{"formula": "Ti3PtB4", "sg": "Pmmm", "xc": "HSE06", "N(E) within ~0.2 eV of EF [states/eV per atom]": 0.223}
{"formula": "W-Pt compound WPt", "sg": "Pmma, No. 51", "xc": "MS-PBEl", "N(E) within ~0.2 eV of EF [states/eV per atom]": 0.634, "avg. Fermi velocity vF [10⁵ m/s]": 4.052}